Calculated properties

r2SCAN+rVV10 predicts that a single Co adatom on Al(111) under 1.5% of biaxial compression (remark: the adatom is metastable, as it's lower once it enters or rearranges the surface; functionals disagree on its spin) has a distance to the nearest Al atom (at its lowest site) of 2.37 Å, a height above the clean surface's outermost atom (at its lowest site) of 1.64 Å and a magnitude of its Hirshfeld spin moment (at its lowest site) of 1.91 μB.